DFT results

Q: What does PBEsol give for Fe2Pd2NiPt5 (space group P1)?
A: The electronic density of states near the Fermi level (within about 0.4 eV) is 0.988 states/eV per atom, the spin polarization near E_F is -23.39 %, the largest single-site spin moment (m_max) is 3.093 μB and the FePdNi₃–FePdPt₃ mixing energy (P1̄ endmembers as reference) is -12.29 meV/atom.

Q: What does LDA give for Ga₄ZnIr₃Ca₂ (space group P4̄m2, #115)?
A: The electronic density of states near the Fermi level (within about 0.4 eV) is 0.458 states/eV per atom.

Q: What does vdW-DF-C09 give for RuCr₂ (space group Fd3̄m, #227)?
A: The electronic density of states near the Fermi level (within about 0.4 eV) is 0.825 states/eV per atom.

Q: What does TPSS give for In3AlN2P2 (space group P3m1)?
A: The electronic density of states near the Fermi level (within about 0.4 eV) is 0.070 states/eV per atom.

Q: What does HSE06 give for Sc₄CSb₂ (space group I4/mmm, #139)?
A: The electronic density of states near the Fermi level (within about 0.4 eV) is 0.637 states/eV per atom.

Q: What does optB86b-vdW give for neutral antisite Mg on the Ge sublattice (Mg_Ge) (8-fold site) in Mg₄BaGe₃ (space group P4/mmm, #123) (32-atom cell)?
A: The electronic density of states near the Fermi level (within about 0.4 eV) is 0.244 states/eV per atom.

Task: estimate the r2SCAN+SOC result for a neutral Ti vacancy (V_Ti) (next to 4 Bi and 8 Ti) in BiTi₇ (space group I4/mmm, #139) (32-atom cell).
Answer: electronic density of states near the Fermi level (within about 0.4 eV) 1.217 states/eV per atom

Task: estimate the PBEsol result for Ru₅Cu₃V (space group Imm2, #44).
Answer: electronic density of states near the Fermi level (within about 0.4 eV) 0.838 states/eV per atom